1. atomic C adsorbed on Al/Sc-terminated Al3Sc(111) precovered with 13.8 Al per nm², 1.16 nm² cell: rev-vdW-DF2 (remark: this method missed its lab check on clean surfaces) formation energy with CH4(g) and H2(g) as reference states 1.32 eV
2. electron-induced fragmentation of a free ZnCl(OAc) molecule into ZnCl + OAc⁺ + 2e⁻ with the ion in a rearranged structure: PBE0-D3(BJ)//ωB97X-D3(BJ) (remark: not checked against measurements) thermochemical threshold at 0 K 12.00 eV